When an O atom (bonded to C) of intact adsorbed COS on bare (100)-oriented silicon surface with asymmetric dimers in a primitive (2×2) pattern (surface coverage 0.85 nm⁻²) is calculated with r²SCAN on r²SCAN+rVV10 geometries (remark: partly dissociated, with a bond stretched by over 18%), the ground-state Bader charge of O is -1.12 e. When the reaction SiH2I* → SiHI* + H* on Si-terminated Mo5Si3(110) is calculated with r²SCAN+rVV10//rev-vdW-DF2 (remark: not checked against measurements), the ΔE_rxn (species adsorbed separately) is -0.10 eV. We ran LC-ωPBE on a dangling bond of N3≡Ga• type near the SiO2 interface with both polar faces of Al0.25Ga0.75N (0.6 Å into the Al0.25Ga0.75N from interface 1, the metal face, (0001), of Al0.25Ga0.75N against SiO2, total charge 0, reaction: among the atoms of Ga• + HF, a step that breaks O-H and forms O-H) (remark: one path at one site in one model; the reactants have a lower arrangement; not checked against measurements) and found that its initial-state energy, EIS, with the lone neutral dangling bond and HF in the gas phase as the energy zero is -1.00 eV. When C2H6(ads) → C2H5(ads) + H(ads) on Si-terminated NiSi2(111) is calculated with harmonic transition-state theory on RPBE//rev-vdW-DF2 (remark: the reactant is unbound in this method, so this means little), the decadic logarithm of the forward rate coefficient in s⁻¹ at 200 °C is -6.4, the decadic logarithm of the forward rate coefficient in s⁻¹ at 300 °C is -3.4 and the decadic logarithm of the forward rate coefficient in s⁻¹ at 400 °C is -1.2. When the reaction C2H5O* + H* → EtOH at a full inhibitor layer of ethanol (bound by EtOH + OH* → C2H5O* + H2O; 3.4 per nm²) on amorphous SiO2 surface bearing 4.1 OH groups per nm² (cell footprint 1.45 nm²) is calculated with transition-state theory on ωB97M-V//r²SCAN+rVV10 (remark: r2SCAN+rVV10 missed its lab check on layers' densities and losses; a lower path may exist; one patch of a glass that a learned potential made; the products lie above the transition state; the slab has a lower form), the activation energy of the forward reaction from the local Arrhenius slope at 250 °C is 1.64 eV and the log10 of the forward rate constant in s⁻¹ at 250 °C is -3.1. We ran r2SCAN on a magnesium substitutional on tantalum in theta-tantalum(III) nitride (remark: not checked against measurements) and found that its trace of the relaxation volume tensor is -0.4 Å³, its solute local moment is 0.1 μB, its change in total magnetic moment due to the defect is 2.4 μB, its slope of the defect formation energy versus biaxial strain in the (001) plane (tensile positive) is -65 meV/% and its strain derivative of the defect formation energy under uniaxial tension along [100] is -23 meV/%. We ran r2SCAN on a Zn atom (neighbours O at 1.89, 1.92, 2.10, 2.23 and 2.31 Å; nearest metal Ga at 2.78 Å; 6.88 Å from the defect) at an O vacancy holding one H (charge 0; as H on metal; the missing O was bonded to 2 Ga and 1 Zn; nearest metals Zn at 1.6 Å, Ga at 1.8 Å, Zn at 3.0 Å, Ga at 3.0 Å and Zn at 3.4 Å) in a-GaZnO (Ga:Zn = 1:2) (remark: a learned potential made the glass; this form is never the stable one in HSE06) and found that its local s spin magnetization inside the PAW sphere is -0.002 electrons, its atomic p spin population (PAW sphere) is -0.001 electrons and its d-orbital spin population in the atom's PAW sphere is 0.001 electrons. We ran RPBE on r²SCAN geometries on Pt impurity in tetragonal TiAl3 (titanium trialuminide) in I4/mmm (chemical-potential range limited by precipitation of the pure elements or by vacancies forming spontaneously, without other compounds as competing phases) (remark: the same calculation in r2SCAN missed its lab check; this route is in doubt) and found that its activation energy for Al-vacancy-mediated diffusion at equilibrium under Ti-rich conditions, referenced to the most stable site is 2.81 eV and its Al-rich equilibrium activation enthalpy of diffusion via V_Al, with its most stable site as the zero of energy is 3.95 eV. We ran DLPNO-CCSD(T)/CBS//B3LYP-D4 plus ωB97M-V/SMD solvation on the aqueous cleavage of the B-N bond of B(OH)2-NHBH2 (a cluster model of boron nitride) by water (3 additional explicit water molecules, pure water, associative mechanism) (remark: this method missed its lab check; a lower path may exist) and found that its Gibbs free energy of activation ΔG‡ at 25 °C for the greatest climb from the reactants or any previously reached minimum is 113.5 kJ mol⁻¹ and its log₁₀(k_TST/s⁻¹) per bond (pure H₂O, 25 °C) is -7.1. We ran rev-vdW-DF2 on F in place of one Mo atom 0.7 Å below the Mo(111) surface (F relaxes off the site) and found that its z(F) − z(top atoms of clean surface) is 0.66 Å, its off-site relaxation distance of fluorine is 1.39 Å, its closest fluorine–molybdenum contact distance is 2.33 Å, its F Bader charge is -0.79 e and its largest shift in a host atom's position is 0.37 Å. When the CH2CHCCH2 + O → CH2CCHCH + OH reaction with all species adsorbed on Ir(111) is calculated with rev-vdW-DF2, the dTS(C-H), breaking bond is 1.39 Å, the forming H-O bond distance at the TS is 1.27 Å, the TS imaginary mode frequency with a frozen slab (absolute value) is 1574 cm^-1, the q_Bader(ads) at the TS is -0.88 e and the ΔZPE‡ (forward) is -0.16 eV. When gaseous WCl3 (name: tungsten trichloride) is calculated with CCSD(T)//ωB97X-D3(BJ) (remark: not checked against measurements), the vertical ionization energy is 8.43 eV, the vertical electron affinity is 1.57 eV, the EA_adiab is 1.85 eV and the anion vertical detachment energy is 2.58 eV.